First-principles data

a Pm-3m SrTiO3 (100)/P-43m Cu3NbS4 (100) junction was studied in r2SCAN+rVV10, where its work of separation per unit area equals 0.74 J m⁻² and its interface dipole Δ equals -2.21 eV.

Within r2SCAN, Zn4P6N12Te (I-43m) (at 600 kelvin) is found to have a frequency ω at which the normalized cumulative κ_L of 100 nm grains reaches 50% of 120 cm-1 and a frequency ω at which the normalized cumulative κ_L of 100 nm grains reaches 90% of 509 cm-1.